Computed values

Pd4SeS7 in P3m1; rMS-RPBEl (remark: doubtful: it includes the strain energy of another functional's geometry); energy of mixing from PdSe2 and PdS2 in the P-3m1 structure 2.923 meV/atom